Calculated properties

| crystal | space group | theory | result |
|---|---|---|---|
| monoclinic Sr2Cu(PO4)2 | No. 12 | Boltzmann equation in r2SCAN+U | share of the lattice thermal conductivity that is tunnelling between modes at 300 K by the Boltzmann equation in r2SCAN+U 9.07 %; mean width of the phonons, as a share of their frequency, at 300 K by the Boltzmann equation in r2SCAN+U 2.67 % |
| Ca2CuO3 | Immm | Boltzmann equation in r2SCAN+U | share of the lattice thermal conductivity that is tunnelling between modes at 300 K by the Boltzmann equation in r2SCAN+U 3.74 %; mean width of the phonons, as a share of their frequency, in r2SCAN+U at 300 K 2.1 % |
| rhombohedral Cu8ZnCoTa6O24 | No. 148 | Boltzmann equation in r2SCAN+U | share of the lattice thermal conductivity that is tunnelling between modes at 300 K by the Boltzmann equation in r2SCAN+U 40.20 %; mean width of the phonons, as a share of their frequency, in r2SCAN+U at 300 K 3.9 % |
| monoclinic CuHg3O4 | No. 15 | Boltzmann equation in r2SCAN+U | share of the lattice thermal conductivity that is tunnelling between modes at 300 K by the Boltzmann equation in r2SCAN+U 8.00 %; mean width of the phonons, as a share of their frequency, at 300 K by the Boltzmann equation in r2SCAN+U 2.50 % |